Computed values

Task: estimate the r2SCAN+rVV10 result for the reaction SiH3CH3(g) → SiH3* + CH3* (dissociative adsorption) at the two atoms of one dimer (bare Ge and bare Ge) on chlorine-passivated (2×1) reconstruction of the germanium (001) surface, outside the reaction site (2.56 nm² simulation cell).
Answer: d(Si–Ge) at the TS (bond formed) 2.70 Å, d(C–Ge) at the TS (bond formed) 2.16 Å, TS bond length of the Si–C bond that is cleaved 2.17 Å and lower-bound estimate of the transition structure's imaginary frequency 247 cm^-1